TlTi5Se8 [C2/m], pressurized to 2 GPa by r2SCAN → density of electronic states g(E) within roughly 0.4 eV on either side of the Fermi level 0.657 states/eV per atom
Fe6Co6PtNi [P4mm], (100) biaxial strain, ε = -0.5% by r2SCAN → density of electronic states g(E) within roughly 0.4 eV on either side of the Fermi level 0.542 states/eV per atom, spin polarization near E_F -51.45 %, maximum spin magnetic moment on a single atom 3.113 μB
Au5CuSn6 [P-3m1] by LDA → density of electronic states g(E) within roughly 0.4 eV on either side of the Fermi level 0.325 states/eV per atom
TiNb [R-3m] by PW91 → density of electronic states g(E) within roughly 0.4 eV on either side of the Fermi level 1.652 states/eV per atom
CoNiSi4 [C2/m], (001) biaxial strain, ε = -0.75% by PBEsol → density of electronic states g(E) within roughly 0.4 eV on either side of the Fermi level 0.177 states/eV per atom, elastic strain energy 1.271 meV/atom, mean in-plane stress σ_∥ (positive = tensile) -2.135 GPa
NbCo [Pm-3m] by LDA (VWN) → density of electronic states g(E) within roughly 0.4 eV on either side of the Fermi level 1.405 states/eV per atom, maximum spin magnetic moment on a single atom 0.841 μB
W2ReO9 [P-3m1], (0001) biaxial strain, ε = +0.8% by PBEsol → density of electronic states g(E) within roughly 0.4 eV on either side of the Fermi level 0.141 states/eV per atom, elastic strain energy 1.454 meV/atom, mean in-plane stress σ_∥ (positive = tensile) 2.368 GPa
Mn3Fe9Co4 [Pmmm], uniaxial [001] strain of +1.5% by PBEsol → density of electronic states g(E) within roughly 0.4 eV on either side of the Fermi level 0.979 states/eV per atom, spin polarization near E_F 19.36 %, maximum spin magnetic moment on a single atom 2.492 μB
ZrPbTe4 [Cmc21] by optB88-vdW → density of electronic states g(E) within roughly 0.4 eV on either side of the Fermi level 0.188 states/eV per atom
μ-phase Ta7Fe6, spin polarization neglected by TPSS → density of electronic states g(E) within roughly 0.4 eV on either side of the Fermi level 1.375 states/eV per atom
Nb3AlC2 [P63/mmc], (0001) biaxial strain, ε = +2% by LDA → density of electronic states g(E) within roughly 0.4 eV on either side of the Fermi level 0.360 states/eV per atom
TaTiN2 [P-6], lattice fixed to that of TaVN2 by PBE → density of electronic states g(E) within roughly 0.4 eV on either side of the Fermi level 0.352 states/eV per atom
Fe9PtNi2 [P4/mmm], pressurized to 5 GPa by WC → density of electronic states g(E) within roughly 0.4 eV on either side of the Fermi level 1.224 states/eV per atom, spin polarization near E_F -23.37 %, maximum spin magnetic moment on a single atom 2.485 μB
FeMo2 [P-3m1], ordering with P-3m1 symmetry, 42% of pairs unlike by LDA → density of electronic states g(E) within roughly 0.4 eV on either side of the Fermi level 1.002 states/eV per atom, spin polarization near E_F 2.68 %, maximum spin magnetic moment on a single atom 1.887 μB
SrMg4Ti [P-6m2] by PBE → density of electronic states g(E) within roughly 0.4 eV on either side of the Fermi level 0.861 states/eV per atom, spin polarization near E_F -6.52 %, maximum spin magnetic moment on a single atom 1.061 μB
RuCoNi2Si8 [P2/m], -4.5% biaxial strain in the (001) plane, other dimensions held by PBE → density of electronic states g(E) within roughly 0.4 eV on either side of the Fermi level 0.237 states/eV per atom, elastic strain energy 69.06 meV/atom, mean in-plane stress σ_∥ (positive = tensile) -20.34 GPa
Pd7Se2 [P21/c], (010) biaxial strain, ε = -3.6% by LDA → density of electronic states g(E) within roughly 0.4 eV on either side of the Fermi level 0.574 states/eV per atom
TaAl5 [P6322] by WC (remark: doubtful) → density of electronic states g(E) within roughly 0.4 eV on either side of the Fermi level 0.470 states/eV per atom
CoNb3S6 [P6322], +1.5% biaxial strain in the (0001) plane by LDA → density of electronic states g(E) within roughly 0.4 eV on either side of the Fermi level 0.519 states/eV per atom
Au2AgSn3 [R-3c] by PBEsol → density of electronic states g(E) within roughly 0.4 eV on either side of the Fermi level 0.363 states/eV per atom
Be12Ti [I4/mmm], +2.25% biaxial strain in the (100) plane, other dimensions held by PBE → density of electronic states g(E) within roughly 0.4 eV on either side of the Fermi level 0.229 states/eV per atom, mean in-plane stress σ_∥ (positive = tensile) 7.200 GPa
La3Ta2N3O4 [I-4m2] by PBE → density of electronic states g(E) within roughly 0.4 eV on either side of the Fermi level 0.259 states/eV per atom
TaNbN2 [P-6], (0001) biaxial strain, ε = -0.5% by PBEsol (remark: doubtful) → density of electronic states g(E) within roughly 0.4 eV on either side of the Fermi level 0.132 states/eV per atom
Ti8C5 [R-3m], uniaxial [0001] strain of +0.75% by PBE → density of electronic states g(E) within roughly 0.4 eV on either side of the Fermi level 0.515 states/eV per atom, elastic strain energy 0.590 meV/atom, tension-positive uniaxial stress 2.016 GPa
CoNi3Si8 [Cmmm], +4.5% uniaxial strain along [010], other dimensions held by LDA → density of electronic states g(E) within roughly 0.4 eV on either side of the Fermi level 0.235 states/eV per atom
Sn3Pb3C4Ge2 [P3m1] by PBE → density of electronic states g(E) within roughly 0.4 eV on either side of the Fermi level 0.216 states/eV per atom
WSnS2Te2 [Imm2] by LAK → density of electronic states g(E) within roughly 0.4 eV on either side of the Fermi level 0.359 states/eV per atom
GaAl7As8 [C2/m], uniaxial [100] strain of -0.75% by WC → density of electronic states g(E) within roughly 0.4 eV on either side of the Fermi level 0.225 states/eV per atom
Ti8Si7Ge [P2/m], -2.4% uniaxial strain along [100] by AM05 → density of electronic states g(E) within roughly 0.4 eV on either side of the Fermi level 0.602 states/eV per atom
Ti8Si5Ge3 [Pm], ε = +3% along [010], all other strain components zero by LAK → density of electronic states g(E) within roughly 0.4 eV on either side of the Fermi level 0.648 states/eV per atom
Pb2Si6CGe7 [P3m1], pressurized to 0.5 GPa by r2SCAN → density of electronic states g(E) within roughly 0.4 eV on either side of the Fermi level 0.162 states/eV per atom
NbW2MoSe8 [P3m1] by LDA → density of electronic states g(E) within roughly 0.4 eV on either side of the Fermi level 0.218 states/eV per atom